First-principles data

crystal  space group  system  theory  density of states within about 0.2 eV of the Fermi level [states/eV per atom]
Ru3Pt  Imm2  (100) surface, 8.1 Å film  PBE  1.490